rhombohedral Cd₂SeTe (space group R3m)
functional: AM05
remark: without LO-TO splitting
highest-frequency Γ mode without LO–TO splitting: 180 cm-1

orthorhombic Ta₃W₅ (space group Pmmm)
functional: AM05
mean density of states in a window of roughly ±0.2 eV centred on EF: 0.498 states/eV per atom